{"compound": "PtCoGeSi", "space_group": "P4mm", "method": "HSE06", "remark": "doubtful: a missing or small moment may come from starting with too little spin, or none", "lowest zone-center optical phonon frequency (negative if imaginary) [cm^-1]": 135.3}
{"compound": "tetragonal Ag4Pt5", "space_group": "I4/mmm, tetragonal", "method": "LDA", "DOS near EF (about ±0.2 eV) [states/eV per atom]": 0.667}
{"compound": "tetragonal MnMgRb2F6", "space_group": "P4/mmm, tetragonal", "system": "+0.5% (001) biaxial strain", "method": "HSE06", "remark": "not the ground state", "magnetic moment [Bohr magnetons per atom]": 0.50}
{"compound": "L12 Pd3V", "system": "-1% (001) biaxial strain", "method": "r2SCAN", "magnetic moment [Bohr magnetons per atom]": 0.35}